Calculated properties

Task: estimate the LDA result for gold replacing mercury (AuHg) (site 2 of 2) in HgMgSe2 (space group P1) (25% Au).
Answer: net spin moment of the cell 0.907 μB and largest spin moment on one atom 0.323 μB

Task: estimate the PBEsol result for gold replacing palladium (AuPd) in PdCsCl3 (space group Ibam) (1 in 8).
Answer: net spin moment of the cell 1 μB and largest spin moment on one atom 0.396 μB

Q: What does r2SCAN give for tungsten replacing tantalum (WTa) in TaLa2KO6 (space group R3) (1 in 4)?
A: The net spin moment of the cell is 1 μB and the largest spin moment on one atom is 0.435 μB.

Task: estimate the PBEsol result for hafnium replacing tantalum (HfTa) (3-fold site) in Ta4Ba5O15 (space group P-3m1) (1 in 4).
Answer: net spin moment of the cell 1 μB and largest spin moment on one atom 0.279 μB

Q: What does AM05 give for a neutral vacant germanium site (VGe) (site 1 of 2) in ZnKRbGe (space group Amm2) (32-atom cell) (remark: doubtful)?
A: The net spin moment of the cell is 0.000 μB.

Task: estimate the LDA result for platinum replacing germanium (PtGe) in D03 Fe3Ge (1 in 8) (remark: doubtful).
Answer: net spin moment of the cell 49.4 μB

Task: estimate the r²SCAN+D3(BJ) result for Ba substituting for Mg in MgVI4 (space group R-3m) (1 in 4).
Answer: net spin moment of the cell 12 μB and largest spin moment on one atom 2.845 μB

Task: estimate the r2SCAN result for a neutral vacant phosphorus site (VP) (site 4 of 8) in AlGaIn6P8 (space group R3m) (48-atom cell) (remark: doubtful: the moment doesn't fit the electron count, so bands are partly filled on this k-mesh).
Answer: net spin moment of the cell 0.875 μB and largest spin moment on one atom 0.119 μB

Task: estimate the r2SCAN result for a neutral vacant indium site (VIn) (site 1 of 2) in GaIn2N3 (space group R3) (24-atom cell).
Answer: net spin moment of the cell 3 μB and largest spin moment on one atom 0.612 μB

Task: estimate the r2SCAN result for hafnium replacing tantalum (HfTa) in TaO2F (space group Imma) (1 in 8) (remark: doubtful).
Answer: net spin moment of the cell 0.335 μB and largest spin moment on one atom 0.046 μB

Q: What does WC+U give for nickel replacing niobium (NiNb) in NbKO3 (space group P4mm) (25% Ni) (remark: doubtful: the moment doesn't fit the electron count, so bands are partly filled on this k-mesh)?
A: The net spin moment of the cell is 1.968 μB and the largest spin moment on one atom is 1.198 μB.

Task: estimate the BLYP result for iridium replacing cobalt (IrCo) in CoRuHfSc (space group F-43m) (1 in 8) (remark: doubtful).
Answer: net spin moment of the cell 1.586 μB

Task: estimate the HISS result for iron replacing rhodium (FeRh) in Heusler Ga2RhLi (1 in 8) (remark: doubtful).
Answer: net spin moment of the cell 2.416 μB

Q: What does HSE06 give for neutral antisite magnesium on the copper sublattice (MgCu) (6-fold site) in Cu2MgO4 (space group Imma) (28-atom cell) (remark: doubtful)?
A: The net spin moment of the cell is 5.001 μB and the largest spin moment on one atom is 0.924 μB.

Q: What does r2SCAN give for chromium replacing palladium (CrPd) in SnPdF6 (space group P-31c) (1 in 6) (remark: doubtful: the cells may be in different spin or electronic states, so their differences needn't come from the stated change)?
A: The net spin moment of the cell is 6 μB.

Q: What does PBEsol give for a neutral hydrogen interstitial (H_{i}) in Au2BaO2 (space group I4_1/amd) (30-atom cell) (remark: doubtful: the moment doesn't fit the electron count, so bands are partly filled on this k-mesh)?
A: The net spin moment of the cell is 0.555 μB and the largest spin moment on one atom is 0.079 μB.

Q: What does rVV10 give for yttrium replacing molybdenum (YMo) in 2H-MoSe2 (space group P6_3/mmc) (1 in 8) (remark: doubtful: the moment doesn't fit the electron count, so bands are partly filled on this k-mesh)?
A: The net spin moment of the cell is 2.789 μB and the largest spin moment on one atom is 0.559 μB.

Task: estimate the LDA result for arsenic replacing carbon (AsC) (site 5 of 8) in Zr3Si5C8 (space group P3m1) (1 in 24) (remark: doubtful: the moment doesn't fit the electron count, so bands are partly filled on this k-mesh).
Answer: net spin moment of the cell 0.885 μB and largest spin moment on one atom 0.176 μB

Q: What does PBEsol give for Hf substituting for W in hexagonal WO3 (space group P6/mmm) (16.7% Hf) (remark: doubtful: the cells may be in different spin or electronic states, so their differences needn't come from the stated change)?
A: The net spin moment of the cell is 1.996 μB and the largest spin moment on one atom is 0.147 μB.

Q: What does PBEsol give for sulfur replacing arsenic (SAs) in Cs2GeAs2 (space group Ibam) (1 in 12) (remark: doubtful: the moment doesn't fit the electron count, so bands are partly filled on this k-mesh)?
A: The net spin moment of the cell is 0.794 μB and the largest spin moment on one atom is 0.070 μB.

Q: What does PBEsol give for barium replacing tungsten (BaW) (5-fold site) in W2La2O9 (space group P-1) (1 in 4) (remark: doubtful: it relaxed to a cell whose proportions differ from the given one's by over 8%)?
A: The net spin moment of the cell is 4 μB and the largest spin moment on one atom is 0.689 μB.

Q: What does r²SCAN+rVV10 give for Ni substituting for Cu in HfPt6Cu (space group P4/mmm) (1 in 4) (remark: doubtful)?
A: The net spin moment of the cell is 1.64 μB.

Task: estimate the r2SCAN result for a neutral Rb vacancy in Rb2KOCl (space group Cmcm) (30-atom cell).
Answer: net spin moment of the cell 1 μB and largest spin moment on one atom 0.312 μB

Task: estimate the PBEsol+D3 result for Bi substituting for Te (site 4 of 4) in Cd5HgS2Te4 (space group P3m1) (1 in 12) (remark: doubtful).
Answer: net spin moment of the cell 0.456 μB and largest spin moment on one atom 0.062 μB

Q: What does PBEsol give for molybdenum replacing vanadium (Mo_{V}) in VZr2NaF11 (space group C2/m) (1 in 4)?
A: The net spin moment of the cell is 11 μB and the largest spin moment on one atom is 2.287 μB.

Q: What does PBEsol+D3(BJ) give for aluminum replacing magnesium (AlMg) in MgBaSiS4 (space group P2_1/m) (1 in 4)?
A: The net spin moment of the cell is 1 μB and the largest spin moment on one atom is 0.220 μB.

Task: estimate the WC result for fluorine replacing oxygen (FO) (site 5 of 12) in RbHSeO4 (space group P1) (4.17% F).
Answer: net spin moment of the cell 1 μB and largest spin moment on one atom 0.262 μB

Q: What does HLE17 give for Mo substituting for Ta in TaVO5 (space group P4/n) (1 in 4)?
A: The net spin moment of the cell is 0.995 μB and the largest spin moment on one atom is 0.638 μB.

Q: What does vdW-DF2 give for hydrogen replacing oxygen (HO) (4-fold site) in orthorhombic MgSiO3 perovskite (1 in 24)?
A: The net spin moment of the cell is 1 μB and the largest spin moment on one atom is 0.171 μB.

Q: What does r²SCAN+D3(BJ)-ATM give for a neutral barium interstitial (Ba_{i}) in VInBaF6 (space group P3m1) (27-atom cell)?
A: The net spin moment of the cell is 8 μB and the largest spin moment on one atom is 2.160 μB.

Task: estimate the LDA result for ruthenium replacing magnesium (RuMg) in chalcopyrite MgSiAs2 (1 in 10) (remark: doubtful: the moment doesn't fit the electron count, so bands are partly filled on this k-mesh).
Answer: net spin moment of the cell 1.85 μB and largest spin moment on one atom 0.906 μB

Q: What does HSEsol give for Ga substituting for Fe (15-fold site) in Fe5Si3 (space group P63/mcm) (1 in 20) (remark: doubtful)?
A: The net spin moment of the cell is 39.92 μB.